Computed values

According to r2SCAN, V8Rh [I4/mmm] has a states at the Fermi level per eV per atom of its element (V 3d) of 1.10 and a states at the Fermi level per eV per atom of its element (Rh 4d) of 0.26.
At the r2SCAN level, Y5Rh2Sb [I4/mcm] shows a states at the Fermi level per eV per atom of its element (Y 4d) of 0.95, a states at the Fermi level per eV per atom of its element (Rh 4d) of 0.41, a states at the Fermi level per eV per atom of its element (Sb 5s) of 0.011 and a states at the Fermi level per eV per atom of its element (Sb 5p) of 0.16.
According to r²SCAN+rVV10, cesium sodium manganese sulfide (CsNaMnS3) [Cmcm] has a states at the Fermi level per eV per atom of its element (Mn 3d) of 0.27 and a states at the Fermi level per eV per atom of its element (S 3p) of 0.36.
At the r2SCAN level, V3IrPt2 [Imma] shows a states at the Fermi level per eV per atom of its element (V 3d) of 0.89, a states at the Fermi level per eV per atom of its element (Ir 5d) of 0.24 and a states at the Fermi level per eV per atom of its element (Pt 5d) of 0.16.
At the r²SCAN+rVV10 level, bismuth indium tin selenide (BiIn4SnSe8) [R3m] shows a states at the Fermi level per eV per atom of its element (Se 4p) of 0.11.
At the r2SCAN level, Na2CrSe3 [C2/m] shows a states at the Fermi level per eV per atom of its element (Cr 3d) of 0.39 and a states at the Fermi level per eV per atom of its element (Se 4p) of 0.50.
At the r2SCAN level, Zr4BiSbP2 [P-6m2] shows a states at the Fermi level per eV per atom of its element (Zr 4d) of 0.44, a states at the Fermi level per eV per atom of its element (Bi 6s) of 0.007, a states at the Fermi level per eV per atom of its element (Bi 6p) of 0.047, a states at the Fermi level per eV per atom of its element (Sb 5s) of 0.005, a states at the Fermi level per eV per atom of its element (Sb 5p) of 0.041 and a states at the Fermi level per eV per atom of its element (P 3p) of 0.022.
According to r2SCAN, intermetallic Hf3Pd7 [C2/m] has a states at the Fermi level per eV per atom of its element (Hf 5d) of 0.87 and a states at the Fermi level per eV per atom of its element (Pd 4d) of 0.19.
According to r2SCAN, intermetallic SrFe4Al8 [I4/mmm] has a states at the Fermi level per eV per atom of its element (Sr 4d) of 0.32, a states at the Fermi level per eV per atom of its element (Fe 3d) of 0.92 and a states at the Fermi level per eV per atom of its element (Al 3p) of 0.21.
According to r2SCAN, Sr2Ru2As2N [C2/m] has a states at the Fermi level per eV per atom of its element (Sr 4d) of 0.23, a states at the Fermi level per eV per atom of its element (Ru 4d) of 0.86, a states at the Fermi level per eV per atom of its element (As 4s) of 0.019, a states at the Fermi level per eV per atom of its element (As 4p) of 0.24 and a states at the Fermi level per eV per atom of its element (N 2p) of 0.31.
According to r2SCAN, intermetallic La2Pt4InAl3 [P-4m2] has a states at the Fermi level per eV per atom of its element (La 5d) of 0.92, a states at the Fermi level per eV per atom of its element (La 4f) of 0.11, a states at the Fermi level per eV per atom of its element (Pt 5d) of 0.31, a states at the Fermi level per eV per atom of its element (In 5s) of 0.044, a states at the Fermi level per eV per atom of its element (In 5p) of 0.66 and a states at the Fermi level per eV per atom of its element (Al 3p) of 0.60.
According to r2SCAN, NiV2S4 [C2/m] has a states at the Fermi level per eV per atom of its element (Ni 3d) of 0.24, a states at the Fermi level per eV per atom of its element (V 3d) of 0.49 and a states at the Fermi level per eV per atom of its element (S 3p) of 0.057.
At the r2SCAN level, intermetallic La2RuAgIn [P2_1/m] shows a states at the Fermi level per eV per atom of its element (La 5d) of 0.58, a states at the Fermi level per eV per atom of its element (La 4f) of 0.073, a states at the Fermi level per eV per atom of its element (Ru 4d) of 0.46, a states at the Fermi level per eV per atom of its element (Ag 4d) of 0.036, a states at the Fermi level per eV per atom of its element (In 5s) of 0.062 and a states at the Fermi level per eV per atom of its element (In 5p) of 0.53.
At the r2SCAN level, ZrAl [P4/mmm] shows a states at the Fermi level per eV per atom of its element (Zr 4d) of 1.01 and a states at the Fermi level per eV per atom of its element (Al 3p) of 0.24.
According to r2SCAN, manganese titanium nitride (MnTiN2) [Pnma] has a states at the Fermi level per eV per atom of its element (Mn 3d) of 0.36, a states at the Fermi level per eV per atom of its element (Ti 3d) of 0.45 and a states at the Fermi level per eV per atom of its element (N 2p) of 0.086.
According to r2SCAN, intermetallic TaPtGa [P6_3/mmc] has a states at the Fermi level per eV per atom of its element (Ta 5d) of 1.10, a states at the Fermi level per eV per atom of its element (Pt 5d) of 0.35, a states at the Fermi level per eV per atom of its element (Ga 4s) of 0.021 and a states at the Fermi level per eV per atom of its element (Ga 4p) of 0.23.
According to r2SCAN, ZrTaFe [Amm2] has a states at the Fermi level per eV per atom of its element (Zr 4d) of 0.64, a states at the Fermi level per eV per atom of its element (Ta 5d) of 0.63 and a states at the Fermi level per eV per atom of its element (Fe 3d) of 0.54.
According to r2SCAN, LaNiRhGaSn [P4/nmm] has a states at the Fermi level per eV per atom of its element (La 5d) of 0.96, a states at the Fermi level per eV per atom of its element (La 4f) of 0.10, a states at the Fermi level per eV per atom of its element (Ni 3d) of 0.89, a states at the Fermi level per eV per atom of its element (Rh 4d) of 0.61, a states at the Fermi level per eV per atom of its element (Ga 4s) of 0.050 and a states at the Fermi level per eV per atom of its element (Ga 4p) of 0.64.
At the r²SCAN+U level, thallium copper fluoride (TlCu4F7) [Immm] shows a states at the Fermi level per eV per atom of its element (Tl 6s) of 0.003, a states at the Fermi level per eV per atom of its element (Tl 6p) of 0.018, a states at the Fermi level per eV per atom of its element (Cu 3d) of 0.94 and a states at the Fermi level per eV per atom of its element (F 2p) of 0.088.
At the r2SCAN level, intermetallic Sc4MgRhGa2 [R-3m] shows a states at the Fermi level per eV per atom of its element (Sc 3d) of 0.57, a states at the Fermi level per eV per atom of its element (Rh 4d) of 0.50, a states at the Fermi level per eV per atom of its element (Ga 4s) of 0.024 and a states at the Fermi level per eV per atom of its element (Ga 4p) of 0.26.
At the r²SCAN+rVV10 level, Y4InAsTe2 [P2/m] shows a states at the Fermi level per eV per atom of its element (Te 5p) of 0.063.
At the r2SCAN level, Ti3MoCo2 [P4/mmm] shows a states at the Fermi level per eV per atom of its element (Ti 3d) of 0.69, a states at the Fermi level per eV per atom of its element (Mo 4d) of 0.91 and a states at the Fermi level per eV per atom of its element (Co 3d) of 0.25.
According to r2SCAN, intermetallic Ti5Zn2 [C2/m] has a states at the Fermi level per eV per atom of its element (Ti 3d) of 0.94 and a states at the Fermi level per eV per atom of its element (Zn 3d) of 0.016.
According to r2SCAN, intermetallic MgAu5Zn [P4/mmm] has a states at the Fermi level per eV per atom of its element (Au 5d) of 0.090 and a states at the Fermi level per eV per atom of its element (Zn 3d) of 0.006.